First-principles data

parallel bilayer of MoSe2 on WSe2 midway between AbA BcB and AbA CaC stacking, stacking labeled bottom to top, anions in uppercase, strained to a common lattice constant, applied out-of-plane field D/ε0, positive upward, fixed atomic positions by LDA (remark: not checked against measurements) -> relative energy with respect to AbA BcB stacking at a field of -2 V/nm 21.05 meV per unit cell, relative energy with respect to AbA BcB stacking at a field of -1 V/nm 20.70 meV per unit cell, relative energy with respect to AbA BcB stacking at a field of -0.4 V/nm 20.48 meV per unit cell, relative energy with respect to AbA BcB stacking at a field of 0 V/nm 20.34 meV per unit cell, relative energy with respect to AbA BcB stacking at a field of 0.4 V/nm 20.18 meV per unit cell, relative energy with respect to AbA BcB stacking at a field of 1 V/nm 19.95 meV per unit cell
parallel bilayer of H-MoTe2 midway between AbA BcB and AbA CaC stacking, bottom-up stacking notation, uppercase anions, clamped-ion calculation in an external out-of-plane field D/ε0 (up is positive) by LDA (remark: not checked against measurements) -> relative energy with respect to AbA BcB stacking at a field of -2 V/nm 27.13 meV per unit cell, relative energy with respect to AbA BcB stacking at a field of -1 V/nm 26.78 meV per unit cell, relative energy with respect to AbA BcB stacking at a field of -0.4 V/nm 26.56 meV per unit cell, relative energy with respect to AbA BcB stacking at a field of 0 V/nm 26.40 meV per unit cell, relative energy with respect to AbA BcB stacking at a field of 0.4 V/nm 26.24 meV per unit cell, relative energy with respect to AbA BcB stacking at a field of 1 V/nm 25.99 meV per unit cell